Simulation summary

compound & system & method & remark & log10 of the zero-point-corrected reverse rate per second (at 125 °C) & log10 of the zero-point-corrected reverse rate per second (at 400 °C) \\
\hline
O vacancy near the amorphous Al$_2$O$_3$/β-Ga$_2$O$_3$($\bar{2}$01) interface & 3.1 Å into the amorphous Al2O3 from interface 1, total charge +2, reaction: H in the O vacancy + H on a nearby anion → the vacancy + H2 & r2SCAN + transition-state theory with a kT/h prefactor & one path at one site in one model; not checked against measurements & 9.8 & 11.3 \\
undercoordinated As with two Ga neighbours and one As neighbour near the Al$_2$O$_3$/GaAs(001) interface with an As-terminated GaAs & 1.2 Å into the GaAs from interface 1, the upper As-terminated (001) face of GaAs against Al2O3, total charge 0, reaction: As• + HF → As-F + H & r2SCAN + transition-state theory with a kT/h prefactor & one path at one site in one model; the released atom ends up bonded, not free; an end point may not be fully relaxed; more than one step, with one saddle converged; not checked against measurements & 1.5 & 6.4 \\